Computed values

We ran ωB97M-V with measured sublimation enthalpies on the reaction 2 Al(CH3)3(g) + MoO2F2(g) → Mo(s) + 2 AlF(g) + 2 CO(g) + 3 H2(g) + 4 CH3(g) (remark: this method missed its lab check) and found that its Δ<sub>r</sub>H(298 K) is 9.19 eV.